First-principles data

formula; symmetry; case; functional; Ge nearest-neighbour distance at the dislocation core [Å]; Löwdin charge on Ge at the dislocation core [e]; core-centre distance of the minimum-energy site [Å]; excess Voronoi volume of its most stable site in the clean dislocation core [%]
Rh; Fm-3m; Ge_Rh at the 60° 1/2⟨110⟩ dislocation, Burgers vector 1/2⟨110⟩, line along ⟨110⟩, glide plane (111), one defect per 8.0 Å of line; DFT-PBEsol; 2.5; -0.35; 3.0; -2.5